beta-zirconium chloronitride, gap: HSE06 by the Bethe-Salpeter equation (on r2SCAN's bands) -> S1 exciton binding energy (BSE) 0.434 eV, exciton singlet–triplet splitting 41.2 meV
Na2SnSe3 (No. 9) by HSE06 -> calculated minimum direct band gap 2.10 eV
CaUSi (No. 129) by r²SCAN -> magnetization M 0.00 μB per atom
CaBe3O4 (No. 190) by a learned potential, harmonic, on a structure that the potential relaxed and DFT didn't -> MLIP-predicted lowest ω_opt(Γ) (< 0 if imaginary) -143 cm^-1, highest Γ-point phonon frequency without LO-TO splitting (machine-learning potential) 1076 cm^-1, MLIP-predicted frequency of the softest cell-doubling mode (negative for an unstable mode) -133 cm^-1, most negative phonon frequency (MLIP, 0 if no imaginary modes) -143 cm^-1, upper limit of the phonon spectrum predicted by an ML potential 1177 cm^-1
Hf5AlGe3 (No. 193) by r²SCAN -> magnetization M 0.00 μB per atom
matlockite-type strontium chloride fluoride (No. 129) by r2SCAN+rVV10 -> formation energy -3.68 eV per atom
cotunnite-type PbBr2 (Pnma), interstitial H by r2SCAN+rVV10, against HSE06's band edges -> ionisation energy of the defect's deepest level with respect to the closer band edge 1.66 eV, donor level below the CBM 1.66 eV, acceptor level of interstitial hydrogen above the valence-band maximum 2.40 eV
Na3Tb5Cl18 (P-6) by r2SCAN+rVV10 -> V/N 22.5 Å^3/atom